Simulation summary

HfO₂:Ti (25 cat%) in the monoclinic P21/c phase, stress-free, one quasi-random Hf24Ti8O64 cell by r2SCAN+rVV10 → crystallographic density 8.938 g cm⁻³, effective polar phonon frequency 329 cm-1
moly disilicide (No. 139), Si randomly substituted for Mo, 12.2 per 100 lattice sites, or 37% of the Mo sites, atoms at rest, averaged over directions by PBEsol + Kubo-Greenwood (remark: not checked against measurements; the host has few or slow carriers, so it may be off severalfold; the lattice partly rebuilt itself on relaxing) → electrical resistivity in the T → 0 limit 199 uOhm cm, residual resistivity per unit defect concentration 16 μΩ cm per % of sites
polar orthorhombic hafnium(IV) oxide (No. 29), substitutional Ti impurity at the Hf site next to the O self-interstitial, in its lowest form at each charge by DFT-r2SCAN (remark: not checked against measurements) → relaxation volume for q = +2, EF at the VBM 3.0 Å^3, defect relaxation volume in charge state +2 at EF = E_CBM 6.5 Å^3, change in formation energy per unit tensile biaxial strain in the (001) plane for charge state +2 with the Fermi level at the valence band maximum -63 meV/%, ∂E_form/∂ε for [100] uniaxial loading with free lateral relaxation, tensile strain positive, charge +2, Fermi energy at the VBM -57 meV/%
SiHMe3 adsorbed on bare cubic TaN(100), distorted, coverage 0.65 per nm², intact by rev-vdW-DF2 (remark: the thin slab distorts; the surface is metastable, as it has a lower form; at best metastable, as a reacted form is lower in r2SCAN+rVV10) → min. d(H–Ta), adsorbate H to surface Ta 2.01 Å
unmodified tantalum (110), ordered monolayer of the thiol C8H18S (R-SH → RS* + ½ H2, R = octyl), 4.35 molecules per nm², 1 per cell by rev-vdW-DF2 (remark: this kind of calculation missed its lab check; such changes were mostly too negative) → ΔΦ -2.42 eV
Zr_Hf at the head-to-tail 90° (011) DW in o-HfO₂ (Pca21), a twin that exchanges b and c, by the operation (a,c,b), charge 0, defect at (0, 0, 0) of the non-polar parent's cell, one defect per 74 Å² of wall, wall moving with oxygen staying in its cation tetrahedron by r2SCAN on r2SCAN+rVV10 geometries (remark: not checked against measurements) → migration barrier for the domain-wall step through the defect, easier direction 0.055 eV, activation energy for the domain wall to step through the defect (harder direction) 0.071 eV, overall activation energy for the domain wall to cross the defect, easier direction 0.073 eV, overall DW propagation barrier across the defect site (harder direction) 0.073 eV, clean-wall barrier for an equal wall area 0.064 eV
non-crystalline In-Ga oxide of metal composition In:Ga = 3:1, O atom (bonded to 4 In; 3.95 Å from the defect) at interstitial H (charge +1; as a hydroxyl; nearest metals In at 2.6 Å, In at 2.7 Å, In at 2.8 Å, Ga at 2.9 Å and In at 3.5 Å) by LAK on r2SCAN geometries (remark: such values missed their lab check; a learned potential made the glass) → ¹⁷O quadrupole coupling C_Q (eQV_zz/h) -2.76 MHz
reaction Al(dmap)I* → AlI* + dmap* on Al/Ni-terminated NiAl(110), dmap: 1-dimethylamino-2-propoxide by harmonic transition-state theory on rev-vdW-DF2 (remark: this method missed its lab check on barriers) → log10 k_fwd (s⁻¹) at 200 °C -3.9, log10 k_fwd (s⁻¹) at 300 °C -0.9, log10 k_fwd (s⁻¹) at 400 °C 1.2, 300 °C reverse rate constant per site at unit coverages, log10(k/s⁻¹) 7.4